elemental tantalum (Ta) (Im3̄m, no. 229), potassium diffusion by exchange with a vacancy, Ta-site substitutional–vacancy pair, vacancy also on the Ta site
functional: r2SCAN
Bader atomic charge of potassium in the transition-state configuration: 0.45 e
μ(K) at the transition state: 0 μ_B
transition-state relaxation volume: 2.1 Å³
minimum K-Ta distance at the transition state: 2.90 Å

wolfram (W) (Pm3̄n, no. 223), potassium diffusion by exchange with a vacancy, W-site substitutional–vacancy pair, vacancy also on the W site
functional: r2SCAN
potassium Bader net charge in the minimum-energy state: 0.54 e
μ(K) in the lowest-energy state: 0 μ_B
relaxation volume in the lowest-energy state: -0.4 Å³
closest K-W contact in the lowest-energy structure: 2.67 Å

interstitial K in amorphous W₆₄B₂₀N₁₆, seeded in the largest open-volume sites and relaxed, site-averaged
functional: r2SCAN
remark: a learned potential made the glass
Bader charge of K at its equilibrium site: 0.60 e
K Bader volume at the local minimum: 13.2 Å³
magnetic moment of K at rest: 0 μ_B
nearest-neighbor distance of K in the relaxed structure: 2.40 Å

interstitial K in amorphous W₃₆Si₁₄N₅₀, seeded in the largest open-volume sites and relaxed, site-averaged
functional: r2SCAN
remark: a learned potential made the glass
Bader partial charge of potassium at the transition state of the lowest-activation-energy hop: 0.70 e
Bader volume of K at the saddle point of the lowest-barrier hop: 14.8 Å³
magnetic moment of K at the saddle point of the lowest-barrier hop: 0 μ_B
NN distance of K (saddle point, lowest-barrier hop): 2.34 Å

niobium subnitride (Nb₂N) (P3̄1m, no. 162), potassium diffusion by exchange with a vacancy, Nb-site substitutional–vacancy pair, vacancy also on the Nb site
functional: r2SCAN
potassium Bader net charge in the minimum-energy state: 0.61 e
μ(K) in the lowest-energy state: 0 μ_B
relaxation volume in the lowest-energy state: -0.2 Å³
closest K-N contact in the lowest-energy structure: 2.67 Å
closest K-Nb contact in the lowest-energy structure: 2.77 Å